| Crystal | Symmetry | System | Functional | Remark | Result |
|---|---|---|---|---|---|
| Tl2PbBr4 | No. 12 | - | mBEEF | - | orientationally averaged effective hole mass (harmonic average) 0.594 m0 |
| Rb2LaYO4 | No. 10 | - | vdW-DF-cx | - | orientationally averaged effective hole mass (harmonic average) 1.091 m0 |
| C11H13ClN2O | No. 2 | uniaxial [100] strain of +1.5%, laterally clamped | r²SCAN+D4 | doubtful | orientationally averaged effective hole mass (harmonic average) 5.811 m0 |
| C8H8O2Se2 | No. 2 | - | rVV10 | doubtful | orientationally averaged effective hole mass (harmonic average) 3.300 m0 |
| Na2ScBiSe2S2 | No. 10 | +1.5% isotropic strain within the (001) plane | LAK | - | orientationally averaged effective hole mass (harmonic average) 0.455 m0; median of the optical transition energies 4.821 eV |
| perovskite lanthanum indate | - | - | DFT (PBEsol) | - | orientationally averaged effective hole mass (harmonic average) 1.048 m0 |
| Cd2Pb3S3Se2 | No. 166 | - | mTASK | - | orientationally averaged effective hole mass (harmonic average) 0.614 m0; median of the optical transition energies 4.541 eV |
| 2H-strontium nickelate | - | uniaxial [1-100] strain of -3% | DFT (PBEsol) | doubtful | orientationally averaged effective hole mass (harmonic average) 3.466 m0 |
| LiNbIrTl | No. 216 | lattice fixed to that of LiNbIrAl | DFT (r2SCAN) | - | orientationally averaged effective hole mass (harmonic average) 0.258 m0; Voigt–Reuss–Hill shear modulus 82.53 GPa; polycrystalline Young's modulus (Hill) 224.6 GPa; stiffness matrix element C11 331.2 GPa; stiffness matrix element C12 238.6 GPa |
| Co2Ti3O8 | No. 12 | - | DFT (r2SCAN) | - | orientationally averaged effective hole mass (harmonic average) 3.567 m0; highest spin magnetic moment among all atomic sites 2.652 μ_B |
| chalcopyrite copper aluminum diselenide | No. 122 | +1.5% isotropic strain within the (100) plane | MS-B86bl | - | orientationally averaged effective hole mass (harmonic average) 0.446 m0; E_strain 2.341 meV/atom; half-trace of the in-plane stress tensor (compression negative) 1.337 GPa |
| In3Al2B3P8 | No. 16 | - | DFT (r2SCAN) | - | orientationally averaged effective hole mass (harmonic average) 0.261 m0 |